Simulation summary

## rhombohedral Ga4BP5 (#160)
HSE12 results
volume per atom: 18.5 Å^3/atom

## orthorhombic Ta3PbC (#63)
PBEsol results
volume per atom: 16.6 Å^3/atom